Calculated properties

## monoclinic HgZnCd$_{4}$S$_{3}$Te$_{3}$ in Cm, No. 8
r2SCAN results
energy of mixing from Cd4Hg2S3Te3 and Cd4Zn2S3Te3 in the Cm structure: -5.579 meV/atom